DFT results

ordered Sn0.1Ge0.1Si0.8 (R3m, No. 160) was studied in r²SCAN, where its theoretical E_LUMO − E_HOMO equals 0.189 eV.